Simulation summary

| compound | system | functional | remark | result |
|---|---|---|---|---|
| SiF on Mo(110) | 1.12 nm² cell | r²SCAN+rVV10//rev-vdW-DF2 | lies above a mixture of thinner and denser layers in rev-vdW-DF2 | ΔE<sub>f</sub> per adsorbate at θ = 5.3 nm⁻² (ref. HF(g), SiH<sub>4</sub>(g), H<sub>2</sub>(g)) -2.80 eV |
| N adlayer on the Si-terminated t-WSi<sub>2</sub>(112) surface | 1.24 nm² cell | rev-vdW-DF2 | not checked against measurements; the surface itself rearranges; may be far too high, as forms that rebuild the surface were set aside | adlayer formation energy per adsorbate at 12.1/nm², with gas-phase N<sub>2</sub> as the reference state -0.70 eV; adlayer formation energy per adsorbate at 12.9/nm², with gas-phase N<sub>2</sub> as the reference state -0.65 eV |